* PbCr3S5 (C2/m): DFT-r2SCAN occupied S 3p band center relative to the Fermi level -4.21 eV
* YbMn2As2 (P-3m1): DFT-r2SCAN occupied As 4s band center relative to the Fermi level -11.74 eV, As 4p orbital occupancy per atom 4.2, occupied As 4p band center relative to the Fermi level -3.62 eV
* YMnTe3 (P21/m): r2SCAN+rVV10 occupied Te 5p band center relative to the Fermi level -2.76 eV
* BaHf2CuP4 (Cmcm): DFT-r2SCAN occupied P 3p band center relative to the Fermi level -2.67 eV
* Pu7GeBr12 (R-3): r2SCAN+U occupied Ge 4p band center relative to the Fermi level -1.71 eV, Br 4p orbital occupancy per atom 5.3, occupied Br 4p band center relative to the Fermi level -5.00 eV
* LaNiAgP2 (P4/nmm): DFT-r2SCAN occupied Ag 4d band center relative to the Fermi level -5.33 eV, P 3p orbital occupancy per atom 3.8, occupied P 3p band center relative to the Fermi level -3.93 eV
* Sc6C2Bi3 (I4/mmm): DFT-r2SCAN occupied Bi 6p band center relative to the Fermi level -3.09 eV
* Ag2TeS3 (C2/c): DFT-r2SCAN occupied S 3p band center relative to the Fermi level -3.62 eV
* La4P3Te (P63/mmc): r2SCAN+rVV10 occupied Te 5s band center relative to the Fermi level -11.69 eV, Te 5p orbital occupancy per atom 4.5, occupied Te 5p band center relative to the Fermi level -3.35 eV
* Cs5Pb2S4 (C2/m): r2SCAN+rVV10 occupied S 3p band center relative to the Fermi level -2.89 eV
* Na4Np3VS8 (R-3m): DFT-r2SCAN occupied S 3p band center relative to the Fermi level -3.18 eV
* Ag2CdGeTe2Se2 (Fmm2): r2SCAN+rVV10 occupied Se 4p band center relative to the Fermi level -3.34 eV